DFT results

- YGa₆AlN₈ in P4̄2m, neutral antisite Al on the Ga sublattice (site 2 of 3), cell size N_atoms = 32: r2SCAN0 calculated largest gap near EF 4.121 eV, calculated gap between the highest occupied and lowest unoccupied levels 4.121 eV